Calculations on the bimolecular gas-phase abstraction step GeH3 + SnCl4 → GeH3Cl + SnCl3 with transition-state theory with Eckart tunneling on ωB97M-V//ωB97X-D3(BJ) yield a log10 of the per-collision reaction probability at 100 °C in the high-pressure limit of -5.2, a log10 of the per-collision reaction probability at 200 °C in the high-pressure limit of -4.7, a log10 of the per-collision reaction probability at 300 °C in the high-pressure limit of -4.3 and a log10 of the per-collision reaction probability at 400 °C in the high-pressure limit of -4.1.